Crystal  Space group  Functional  Bulk elastic modulus [GPa]
LuInNb2O8  Cm  SevenNet-l3i5 (machine-learned potential)  141
Hf2ZrIn  P4/mmm  PBEsol  106